Q: What does ωB97M-V//ωB97X-D3(BJ) give for the reactant complex of the gas-phase abstraction Ru(EtCp)2 + OH → Ru(cyclo[C(CHCH3)CHCHCHCH])(EtCp) + H2O (doublet) (remark: not checked against measurements)?
A: The enthalpy at 298 K relative to the separated reactants is -21.9 kJ/mol.

Q: What does r2SCAN-D4//ωB97X-D3(BJ) give for the reactant complex of the gas-phase oxidative addition Ru(tmm)(CO)2 + N2H4 → Ru(NH2)2(tmm)(CO)2 (singlet; tmm: trimethylenemethane) (remark: not checked against measurements)?
A: The enthalpy at 298 K relative to the separated reactants is -130.9 kJ/mol.

Q: What does r2SCAN-D4//ωB97X-D3(BJ) give for the product complex of the gas-phase ligand exchange AlH(CH3)2 + Al(C2H5)3 → AlH(C2H5)(CH3) + Al(C2H5)2(CH3) (singlet) (remark: not checked against measurements)?
A: The enthalpy at 298 K relative to the separated reactants is -126.8 kJ/mol.

Task: estimate the r2SCAN-D4//ωB97X-D3(BJ) result for an intermediate complex in the ligand exchange In(CH₃)₃ + AlH(CH₃)₂ → InH(CH₃)₂ + Al(CH₃)₃ in the gas phase (singlet, both breaking and forming bonds present) (remark: not checked against measurements).
Answer: enthalpy at 298 K relative to the separated reactants -112.9 kJ/mol

Q: What does PBE0-D3(BJ)//ωB97X-D3(BJ) give for an intermediate complex in the ligand exchange Ni(CH₂CHCH₂)₂ + AlH₃ → NiH(CH₂CHCH₂) + AlH₂(CH₂CHCH₂) in the gas phase (singlet, both breaking and forming bonds present) (remark: not checked against measurements)?
A: The enthalpy at 298 K relative to the separated reactants is -105.0 kJ/mol.

Task: estimate the PW6B95-D3(BJ)//ωB97X-D3(BJ) result for the reactant complex of the gas-phase abstraction Ir(MeCp)(chd) + OH → Ir(cyclo[CH2CHCHCHCHCH])(MeCp) + H2O (doublet; chd: 1,3-cyclohexadiene) (remark: not checked against measurements).
Answer: enthalpy at 298 K relative to the separated reactants -127.2 kJ/mol

Q: What does PW6B95-D3(BJ)//ωB97X-D3(BJ) give for the product complex of the gas-phase ligand exchange MoH2Cp2 + BCl3 → MoHCp2Cl + BHCl2 (singlet spin state) (remark: not checked against measurements)?
A: The enthalpy at 298 K relative to the separated reactants is -52.1 kJ/mol.

Q: What does ωB97M-V//ωB97X-D3(BJ) give for the reactant complex of the gas-phase ligand exchange MoF6 + Al(CH3)2Cl → MoClF5 + Al(CH3)2F (singlet) (remark: not checked against measurements)?
A: The enthalpy at 298 K relative to the separated reactants is -23.7 kJ/mol.

Task: estimate the PBE0-D3(BJ)//ωB97X-D3(BJ) result for an intermediate of the gas-phase oxidative addition Ru(dmbd)(CO)2 + HCl → RuH(dmbd)Cl(CO)2 (singlet, with both the old and the new bonds; dmbd: 2,3-dimethylbutadiene) (remark: not checked against measurements).
Answer: enthalpy at 298 K relative to the separated reactants -35.8 kJ/mol

Task: estimate the PBE0-D3(BJ)//ωB97X-D3(BJ) result for the gas-phase complex formed between HN(CH₃)₂ and cyclic NHSiH₂NHSiH₂ before they react to yield CH₃N(CH₃)SiH₂NHSiH₂NH₂ (singlet; second reactant: a molecular model of a silazane ring of two Si; surface modeled: silicon nitride) (remark: not checked against measurements; a structure keeps a stray imaginary mode).
Answer: enthalpy at 298 K relative to the separated reactants -34.2 kJ/mol

Task: estimate the r2SCAN-D4//ωB97X-D3(BJ) result for the reactant complex of the gas-phase reaction Mo(MeCp)(CO)(NO) + Si(NH2)4 → MoH(NHSi(NH2)3)(MeCp)(CO)(NO) (singlet; second reactant: a molecular model of an amino group; surface modeled: silicon nitride) (remark: not checked against measurements).
Answer: enthalpy at 298 K relative to the separated reactants -155.3 kJ/mol

Q: What does PBE0-D3(BJ)//ωB97X-D3(BJ) give for the reactant complex of the gas-phase reaction Mo(MeCp)(CO)(NO) + HOSiH2OSiH2OH → MoH(OSiH2OSiH2OH)(MeCp)(CO)(NO) (singlet; second reactant: a molecular model of a pair of neighbouring silanols; surface modeled: silica) (remark: not checked against measurements)?
A: The enthalpy at 298 K relative to the separated reactants is -180.0 kJ/mol.

Task: estimate the r2SCAN-D4//ωB97X-D3(BJ) result for the reactant complex (RC) of the oxidative addition IrCl(CO)₂(g) + HCl(g) → IrHCl₂(CO)₂(g) (singlet spin state) (remark: not checked against measurements).
Answer: enthalpy at 298 K relative to the separated reactants -68.9 kJ/mol

Task: estimate the PBE0-D3(BJ)//ωB97X-D3(BJ) result for the product complex for the gas-phase silylation reaction Al(C₂H₅)₃ + Si₂H₆ → Al(C₂H₅)₂(SiH₃) + SiH₃CH₂CH₃ (singlet spin state) (remark: not checked against measurements).
Answer: enthalpy at 298 K relative to the separated reactants -44.6 kJ/mol

Q: What does PW6B95-D3(BJ)//ωB97X-D3(BJ) give for the reactant complex of the gas-phase abstraction TiCl4 + SiCl3 → TiCl3 + SiCl4 (doublet) (remark: not checked against measurements)?
A: The enthalpy at 298 K relative to the separated reactants is -23.7 kJ/mol.

Task: estimate the PW6B95-D3(BJ)//ωB97X-D3(BJ) result for the post-reaction complex of the ligand exchange In(CH₃)₃ + Al(C₂H₅)₃ → In(C₂H₅)(CH₃)₂ + Al(C₂H₅)₂(CH₃) in the gas phase (singlet spin state) (remark: not checked against measurements).
Answer: enthalpy at 298 K relative to the separated reactants -69.6 kJ/mol